Simulation summary

ωB97M-V//ωB97X-D3(BJ) gives the gas-phase protolysis ScCp2Cl + HCOOH → Sc(HCOO)CpCl + CpH (remark: this method missed its lab check on activation energies) an enthalpy of the singlet transition state relative to the separated reactants at 298 K of -14.1 kJ mol⁻¹.